Computed values

K4Li4Se3S [I4mm]
functional: DFT (PBEsol)
average electron effective mass: 0.28 mₑ

Li2H4O2BrI [Pmm2]
functional: r2SCAN meta-GGA
average electron effective mass: 0.38 mₑ